Within DFT (r2SCAN), an In atom (bonded to 5 O; 3.30 Å from the defect) at interstitial H (charge -1; as H on metal; nearest metals In at 1.8 Å, In at 2.8 Å, Ga at 3.0 Å, Zn at 3.2 Å and In at 3.3 Å) in a-InGaZnO$_4$ at a low density of 5.24 g/cm³ (remark: such values missed their lab check, which had only other elements; a learned potential made the glass; usually not the lowest form at this charge; includes a lasting rearrangement of the glass) is found to have a ¹¹⁵In C_Q of -144 MHz and a quadrupolar asymmetry of 0.82.